r2SCAN predicts that the (310) surface of Ga2O3 (Im-3m) has a surface energy γ of 0.85 J/m2.
r2SCAN predicts that the (001) surface of ZnGe(NH3)2(S4)S2 (I212121) has a surface energy γ of 0.19 J/m2.
r2SCAN predicts that the (021) surface plane of BiPO4 (Cmcm) (remark: may be polar) has a surface energy γ of 0.98 J/m2.
r2SCAN gives the (110) surface of tetragonal WSi2 (I4/mmm) a surface energy γ of 2.44 J/m2.
r2SCAN gives the (10-14) surface of ZrNb2Fe4Co (R3m) a surface energy γ of 2.54 J/m2.
r2SCAN gives the (112) surface plane of ordered LaBeGe0.5Si0.5 (Imm2) a surface energy γ of 1.10 J/m2.
r2SCAN gives the (111) surface plane of Fe2Al9 (P21/c) a surface energy γ of 1.31 J/m2.
r2SCAN gives the (310) surface plane of NbFe4Si2 (P42/mnm) a surface energy γ of 2.18 J/m2.